Calculated properties

Rb2GeClI3 [Immm]
functional: DFT (r2SCAN)
hole mass (harmonic mean over directions): 0.144 m_e
shear modulus (Hill average): 6.97 GPa
Young's modulus (Hill average): 18.31 GPa
Poisson's ratio (Hill average): 0.313
longitudinal speed of sound in a polycrystal: 2.584 km/s
transverse speed of sound in a polycrystal: 1.348 km/s

Ca4 Pd5 Zr1, (110) thin film, film thickness ~10 Å, {110}-oriented with respect to the parent cubic axes
functional: DFT (r2SCAN)
work function: 3.11 eV

Be1 O1 [#176], neutral O self-interstitial (O_i), supercell size: 36 atoms
functional: hybrid DFT (HSE06)
computed widest gap near the Fermi level: 7.548 eV
computed gap between filled and empty levels: 7.548 eV
measured: undoped Be1 O1 (P63mc): band gap = 10.59 eV (ground-state structure, not zinc-blende; at Γ)

Cs2 Mn1 Sn1 Te4 [#70], (001) surface plane, 19.0 Å thin film
functional: hybrid DFT (HSE06)
computed band gap: 1.53 eV

C1 Cr1 Ti1 [#189], N at the C position (N_C) (9-fold site), 1 of 9 replaced
functional: DFT (PBEsol)
lattice constant a: 5.838 Å
lattice constant c: 2.987 Å
mean distance from the doped site to its 9 nearest neighbours: 2.284 Å
change in volume per atom: -0.616 %

Ag3 Pt3 Te8 [#166]
functional: r²SCAN+SOC
density of states within about 0.4 eV of the Fermi level: 0.515 states/eV per atom

K1 La1 S2 [#166], (11-20) surface plane, 4.2 Å thin film
functional: DFT (LDA)
ionization energy: 4.95 eV

WSTe [R3m]
functional: rVV10
remark: doubtful: the gap is so narrow that the bands may be inverted
mean electron effective mass: 0.70 m_e

Sc3Mn2IrSn2Ge [Pm]
functional: DFT (r2SCAN)
net magnetic moment: 0.83 μB/atom

Ag3 Cu1 Ti4 Zr4 [#107]
functional: DFT (PBEsol)
density: 7.217 g/cm³
mean distance to the nearest neighbour: 2.797 Å
lattice constant a: 4.862 Å
lattice constant c: 18.37 Å
mean distance from Ag to its 14 nearest neighbours: 3.061 Å
mean distance from Cu to its 14 nearest neighbours: 3.047 Å

Ga1 Ir2 Ta1, (100) thin film, ~8 Å slab cut parallel to the {110} planes of the tetragonal parent structure
functional: DFT (LDA)
remark: doubtful
density of states within about 0.2 eV of the Fermi level: 0.651 states/eV per atom

Nb3WAl2C2 [P3m1]
functional: DFT (r2SCAN)
density of states within about 0.4 eV of the Fermi level: 0.356 states/eV per atom

Fe8 Pt1 Ti3 [#156], neutral Ti vacancy (V_Ti) (next to 12 Fe, 1 Pt and 3 Ti), supercell size: 36 atoms
functional: SOGGA
remark: doubtful
density of states within about 0.4 eV of the Fermi level: 1.140 states/eV per atom
spin polarisation near the Fermi level: -13.92 %
net spin moment of the cell: 41.12 μB
largest spin moment on one atom: 2.077 μB

Al4 Co1 Ge2 Sc2 [#139], Cu at the Ge position (Cu_Ge), 1 of 8 replaced
functional: r²SCAN+rVV10
density of states within about 0.4 eV of the Fermi level: 0.337 states/eV per atom

Al4 Ga1 Rh1 Sc1 [#123], neutral Ga self-interstitial (Ga_i), supercell size: 28 atoms
functional: AM05
remark: doubtful: a label or description may not fit the structure that was computed
density of states within about 0.4 eV of the Fermi level: 0.373 states/eV per atom

BaSrPdAl [R3m], In substituting for Al, 1 in 7
functional: r²SCAN+rVV10
substitution energy: -0.24 eV

Bi1 C3 Ti4 [#194]
functional: hybrid DFT (HSE06)
density of states within about 0.4 eV of the Fermi level: 0.379 states/eV per atom
shear modulus (Hill average): 96.22 GPa
Young's modulus (Hill average): 240.7 GPa
elastic constant C11: 360.4 GPa
elastic constant C12: 117.8 GPa
elastic constant C13: 70.94 GPa

Ag1 Cu4 [#123]
functional: DFT (LDA)
remark: doubtful: it includes the strain energy of another functional's geometry
formation energy: 0.06 eV/atom

Cd2 O1 S1 [#62], neutral Cd vacancy (V_Cd) (4-fold site), supercell size: 32 atoms
functional: DFT (r2SCAN)
remark: doubtful: the moment doesn't fit the electron count, so bands are partly filled on this k-mesh
net spin moment of the cell: 0.543 μB
largest spin moment on one atom: 0.109 μB

S4 Se2 Sn2 Zr1 [#12]
functional: HSE06+D3(BJ)
computed widest gap near the Fermi level: 1.222 eV
computed gap between filled and empty levels: 1.222 eV

Cd1 Cl5 Cs3 [#140], Ga at the Cd position (Ga_Cd), 1 of 4 replaced
functional: SevenNet-0 (machine-learned potential)
substitution energy: -0.22 eV

Ba3Nb2S7 [I4/mmm], neutral Ba vacancy (12-fold site), 24-atom cell
functional: r²SCAN+SOC
remark: doubtful: the average over energy may be far from the value at the Fermi level itself, and can even change the other way
density of states within about 0.4 eV of the Fermi level: 0.236 states/eV per atom

Cu1 In1 S2 [#62], (100) surface plane, 19.2 Å thin film
functional: DFT (r2SCAN)
ionization energy: 5.91 eV
measured: Cu1 In1 S2 (I-42d): ionisation energy = 5.05 eV

Ga6 Mg1 Zr1 [#123], neutral Mg vacancy (V_Mg), supercell size: 32 atoms
functional: r²SCAN+SOC
density of states within about 0.4 eV of the Fermi level: 0.346 states/eV per atom

CdZnS2 [Pmc21]
functional: HISS
computed smallest direct gap: 3.096 eV

As4 Pd3 Sr2 Ti1 [#115], Ba at the Sr position (Ba_Sr), x_Ba = 25%
functional: optB86b-vdW
density of states within about 0.4 eV of the Fermi level: 0.514 states/eV per atom

Al1 As5 Ga4 [#8], (010) surface plane, 8.1 Å thin film
functional: DFT (r2SCAN)
mean distance to the nearest neighbour: 2.433 Å
distance between the film's outermost nuclei: 6.521 Å
shortest distance between two atoms: 2.419 Å

Al2 As1 Ga2 P3 [#156], (11-20) surface plane, 3.9 Å thin film
functional: DFT (LDA)
ionization energy: 5.99 eV

La3Pt2NiSn3 [P-62m], (10-10) surface, 13.1 Å film
functional: r²SCAN+rVV10
work function: 2.85 eV

Co2 Fe3 Ni3 [#156], Mn at the Fe position (Mn_Fe) (site 1 of 3), x_Mn = 16.7%
functional: DFT (PBEsol)
density of states within about 0.4 eV of the Fermi level: 1.264 states/eV per atom
spin polarisation near the Fermi level: -21.11 %
net spin moment of the cell: 19.77 μB
largest spin moment on one atom: 2.349 μB

Mg3ZnSe3Te [Pmm2]
functional: hybrid DFT (HSE06)
lattice constant a: 4.233 Å
lattice constant b: 4.262 Å
lattice constant c: 11.99 Å
density: 3.858 g/cm³
mean distance to the nearest neighbour: 2.571 Å
mean distance from Se to its 4 nearest neighbours: 2.570 Å

Ag1 B1 Pt2 [#160]
functional: DFT (PBEsol)
volume: 14.0 Å³/atom